DFT results

formula	symmetry	system	theory	theoretical direct band gap [eV]
Sb4Ta2O11	P-1	+3% biaxial strain in the (001) plane	DFT (PBEsol)	2.650